CoNiCuSn (space group P21/m), +1.5% uniaxial strain along [001] by GGA-PBE → volume per atom 13.5 A^3/atom